Calculated properties

formula	system	method	remark	result
a rearranged form of bare monoclinic ZrO2(001), after replacing 2.8 O per nm² by 2 Cl each	1.07 nm² cell	r²SCAN+rVV10	a rebuilt layer, which a real surface needn't reach	highest occupied level of the slab's upper half (relative to vacuum) -8.09 eV; lowest unoccupied level of the slab's upper half (relative to vacuum) -3.94 eV
single Au adatom on bare α-quartz SiO$_2$(0001), closed by siloxane bridges	-	transition-state theory on r²SCAN+rVV10	this method missed its lab check on barriers; the prefactor is assumed, and may be tenfold off; only a scale, as the barrier is under 3 kT	rate per path of hopping in the second easiest direction (100 °C) 1.1e+12 s⁻¹